Simulation summary

Task: estimate the hybrid DFT (HSE06) result for wurtzite MgSe in P63mc.
Answer: calculated electronic band gap 3.64 eV
Experimentally, MgSe (zincblende, F-43m) has a band gap of 4.0 eV.

Q: What does MACE-MPA-0 (machine-learned potential) give for CsInHgSe₂ in Cmme?
A: The volume is 39.7 Å³ per atom.

Q: What does DFT-PBEsol give for La₃Cu₂Ga₂ in C2/m?
A: The volume is 23.7 Å³ per atom.

Q: What does SevenNet-l3i5 (machine-learned potential) give for SrSbAsO₆ in P3̄1m?
A: The bulk modulus K is 96 GPa.

Task: estimate the PET-OMAD-S (machine-learned potential) result for BaNa₂HfSe₄ in I4̄2m (remark: without LO-TO splitting).
Answer: highest optical phonon frequency at Γ 232 cm⁻¹

Q: What does DFT (LDA) give for CuAlO₂ in I4̄2d?
A: The enthalpy of formation is -2.25 eV atom⁻¹.

Q: What does DFT-PBEsol give for ZrCu₂Sb in P6₃/mmc?
A: The volume is 16.8 Å³ per atom.

Task: estimate the DFT (r2SCAN) result for Pt₂FeNi₂Si₂ in C2/m (parallel spin alignment).
Answer: highest spin magnetic moment among all atomic sites 2.751 Bohr magnetons

Q: What does mBJ give for PbMg2O3 in Immm?
A: The hole effective mass (harmonic mean over directions) is 0.540 mₑ.

Task: estimate the LC-ωPBE result for Sn₂BiNbO₆ in R3 (+1.5% [112̄0] uniaxial strain).
Answer: calculated lowest direct bandgap 7.970 eV

Q: What does DFT (r2SCAN) give for LiMg3Hf4Co6 in Pm?
A: The mean bond length between the Li site and its 13 nearest neighbours is 2.776 Å.

Task: estimate the rVV10 result for GeS₂ in P4₂/nmc (under 4 GPa).
Answer: hole effective mass (harmonic mean over directions) 1.251 mₑ

Q: What does r2SCAN+rVV10 give for CrAsSe₄ in C2/m (↑↑↓)?
A: The calculated electronic band gap is 0.00 eV.

Q: What does DFT (r2SCAN) give for ScGa₂YN₄ in Pmm2?
A: The volume is 13.8 Å³ per atom.

Task: estimate the PET-OMat-S (machine-learned potential) result for Ti₄ZrSiN₂ in P6̄m2.
Answer: enthalpy of formation -1.10 eV atom⁻¹

Task: estimate the SevenNet-l3i5 (machine-learned potential) result for Co₆LiZnGa₄ in I4/mmm (+1% (100) biaxial strain).
Answer: strain energy 1.904 meV atom⁻¹ and direction-averaged in-plane stress σip (positive for tension) 2.506 GPa

Task: estimate the hybrid DFT (HSE06) result for HgZn₂Te₃ in Cm (atomic ordering with Cm symmetry).
Answer: calculated electronic band gap 1.24 eV

Q: What does PET-OMAD-S (machine-learned potential) give for Mg2BeHg9S6Te6 in Cm?
A: The enthalpy of formation is -0.30 eV atom⁻¹.

Q: What does OFR2 give for AuAg6 in R-3m (at 7.5 GPa)?
A: The DOS near EF (about ±0.2 eV) is 0.264 states/eV per atom.

Q: What does vdW-DF-cx give for La₃RuPb in Pm3̄m (cell parameters taken from La₃RuSn)?
A: The DOS near EF (about ±0.2 eV) is 0.602 states/eV per atom.

Task: estimate the SevenNet-l3i5 (machine-learned potential) result for AgPbTeF in P4/nmm.
Answer: VRH shear modulus G 4.57 GPa, VRH-averaged elastic modulus E 13.24 GPa, C11 65.60 GPa, C12 26.15 GPa, C13 35.94 GPa and C33 54.20 GPa

Q: What does r2SCAN+D3(BJ)-ATM give for C₁₀H₆Cl₂N₂S₂ in P1̄?
A: The calculated electronic band gap is 2.59 eV.

Task: estimate the mBEEF result for C₄₆H₅₄Si₂ in P1̄ (under 2 GPa).
Answer: hole effective mass (harmonic mean over directions) 2.167 mₑ

Q: What does vdW-DF give for KSnH in P2₁/m?
A: The volume is 29.8 Å³ per atom.